First-principles data

| Crystal | Symmetry | Theory | Density of states within about 0.4 eV of the Fermi level [states/eV per atom] |
|---|---|---|---|
| C15 ZrMo2 | Fd-3m | DFT (PBEsol) | 0.622 |